First-principles data

Sn₂C₃ (space group Imma) was studied in HISS (remark: doubtful: the k-mesh, or the interpolation on it, may be too coarse), where its electronic DOS in a window of about ±0.2 eV centered on the Fermi energy equals 0.332 states/eV per atom.